Computed values

1. Cr5Ta (Cmmm): WC density of states within about 0.2 eV of the Fermi level 0.601 states/eV per atom
2. InAg4 (R-3m): PBEsol density of states within about 0.2 eV of the Fermi level 0.278 states/eV per atom
3. AgCuBi (I4/mmm): HSE06 density of states within about 0.2 eV of the Fermi level 0.360 states/eV per atom
4. AlB4NP4 (R3m), at 5 GPa: SG4 density of states within about 0.2 eV of the Fermi level 0.242 states/eV per atom
5. SnHf2 (P63/mmc): LAK density of states within about 0.2 eV of the Fermi level 0.362 states/eV per atom
6. RuCrNb2 (Fm-3m): PBEsol density of states within about 0.2 eV of the Fermi level 0.492 states/eV per atom
7. rutile MoO2 (P42/mnm), -0.75% biaxial strain in the (110) plane: PBEsol density of states within about 0.2 eV of the Fermi level 0.646 states/eV per atom, spin polarisation near the Fermi level 36.28 %, largest spin moment on one atom 1.157 μB, energy relative to the unstrained cell 2.417 meV/atom, mean in-plane stress, positive in tension -4.238 GPa
8. Pt4Cr (I4/m), using the CrRh4 cell parameters: PBEsol+SOC density of states within about 0.2 eV of the Fermi level 1.068 states/eV per atom
9. Na3SbTe4 (C2/m), using the Ag3SbTe4 cell parameters: PBEsol density of states within about 0.2 eV of the Fermi level 0.808 states/eV per atom
10. Pd2Ir (I4/mmm), at 8 GPa: WC density of states within about 0.2 eV of the Fermi level 1.720 states/eV per atom, mean Fermi velocity 3.309 10⁵ m/s
11. TiPd (P4/nmm): OFR2 density of states within about 0.2 eV of the Fermi level 1.034 states/eV per atom, mean Fermi velocity 2.310 10⁵ m/s
12. PdCoMnV (Pmmm): r2SCAN (remark: doubtful) density of states within about 0.2 eV of the Fermi level 0.562 states/eV per atom, mean Fermi velocity 3.244 10⁵ m/s, spin polarisation near the Fermi level -85.02 %, shear modulus (Hill average) 73.34 GPa, Young's modulus (Hill average) 187.6 GPa, largest spin moment on one atom 3.630 μB
13. Mo2W2Nb3 (R-3m): optB88-vdW density of states within about 0.2 eV of the Fermi level 0.525 states/eV per atom
14. YPd2Zn3 (P6/mmm): r2SCAN density of states within about 0.2 eV of the Fermi level 0.520 states/eV per atom
15. GaCu2AuS4 (I-42m), (001) plane strained biaxially by -1%: HSE06 density of states within about 0.2 eV of the Fermi level 0.520 states/eV per atom
16. A15 Cr3Ru (Pm-3n): GAM (remark: doubtful: the average over energy may be far from the value at the Fermi level itself, and can even change the other way) density of states within about 0.2 eV of the Fermi level 1.533 states/eV per atom